First-principles data

At the r2SCAN meta-GGA level, LaNiSn3 (Pm-3m, cubic) shows a calculated density of 7.30 g/cm³, an energy above the lowest-energy combination of other phases of 357 meV atom⁻¹, a cohesive energy of 3.90 eV atom⁻¹ and a DOS at EF of 0.74 per eV per atom.

At the r2SCAN meta-GGA level, CuSe2O5 (C2/c, monoclinic) shows a calculated density of 4.39 g/cm³, an energy above the lowest-energy combination of other phases of -16 meV atom⁻¹ and a cohesive energy of 3.67 eV atom⁻¹.

At the DFT (PBE) level, Ta3WRe4 (Im-3m, cubic) shows an average volume per atom of 16 Å^3/atom.

At the r2SCAN meta-GGA level, La2Ir2Pt2P3 (I-4m2, tetragonal) shows an enthalpy of formation of -1.3 eV atom⁻¹.

According to r2SCAN meta-GGA, YNiAl2 (Cmcm, orthorhombic) has an occupied Ni d-state mismatch relative to palladium of 0.94 eV.

At the HSE06 hybrid DFT level, Mg2HgF6 (R3, rhombohedral) shows an enthalpy of formation of -2.9 eV atom⁻¹.

At the r2SCAN meta-GGA level, Yb4Sb2O (I4/mmm, tetragonal) shows an average volume per atom of 25 Å^3/atom.

At the DFT (PBE) level, LuNiSi (Pnma) shows a magnetization M of 0.0 μ_B/atom.